Calculated properties

formula	system	theory	remark	activation barrier from the adsorbed reactant [eV]
reaction HI* → H* + I* on Ru(0001) precovered with 1.3 dmpd per nm²	1.59 nm² cell, dmpd: 2,4-dimethylpentadienyl	r2SCAN+rVV10//rev-vdW-DF2	the same calculation in rev-vdW-DF2 missed its lab check on clean surfaces' barriers; an adsorbed state may be short-lived; the saddle is mainly another motion than the bond's breaking	0.31